Calculated properties

Q: What does vdW-DF give for Ta<sub>2</sub>Ga [I4/mmm]?
A: The mean density of states in a window of roughly ±0.2 eV centred on E<sub>F</sub> is 0.883 states/eV per atom and the average Fermi velocity is 2.957 10⁵ m/s.